DFT results

We ran r2SCAN+rVV10 shifted to the HSE06 gap on C₁₄H₁₀O₂ (P-1, No. 2) and found that its onset of direct absorption at 1 per μm is 3.11 eV, its calculated onset above band gap is 0.28 eV, its onset of direct absorption at 10 per μm is 3.73 eV, its direct absorption at 589 nm is 0.00 per μm and its efficiency of an ideal solar cell 0.5 μm thick by direct absorption is 3.8 %.

When C₁₈H₁₂F₃NO₃ (P-1, No. 2) is calculated with r2SCAN+rVV10 shifted to the HSE06 gap, the onset of direct absorption at 1 per μm is 3.62 eV, the calculated onset above band gap is 0.02 eV, the onset of direct absorption at 10 per μm is 3.65 eV, the direct absorption at 589 nm is 0.00 per μm and the efficiency of an ideal solar cell 0.5 μm thick by direct absorption is 0.8 %.